Computed values

a mean-field microkinetic model on optB88-vdW//rev-vdW-DF2 (worse than guessing on published processes) gives thermal ALD of CoSi on Co/Si-terminated CoSi(100) from Co(tmeda)Cl2, then SiH3N(CH3)2 (doses: 10 Pa for 2 s then 100 Pa for 10 s, with 5 s purges, tmeda: tetramethylethylenediamine) (remark: this model missed its lab check; growth from the precursor alone may be false; the precursor already loosens a ligand as it lands; the model has no sink for the precursor's carbon, so any that stays limits growth; some by-products' volatility is assumed; self-limited growth, off the film's composition, with solid C favoured) a net Co growth per cycle (200 °C) of 7.2 atoms/nm² and a net Si growth per cycle (200 °C) of 14 atoms/nm².
a mean-field microkinetic model on rev-vdW-DF2 (worse than guessing on published processes) predicts that thermal ALD of CoSi2 on Si-terminated CoSi2(111) from Co(EtCp)2, then SiHCl3, then H2 (doses: 10 Pa for 2 s then 100 Pa for 10 s then 100 Pa for 10 s, with 5 s purges) (remark: this model missed its lab check; growth from the precursor alone may be false; the model has no sink for the precursor's carbon, so any that stays limits growth; some by-products' volatility is assumed; no growth of CoSi2, with solid C favoured; that may be false, as this functional puts deposition too far uphill) has a net Co growth per cycle (300 °C) of 0.043 atoms/nm² and a net Si growth per cycle (300 °C) of 0.085 atoms/nm².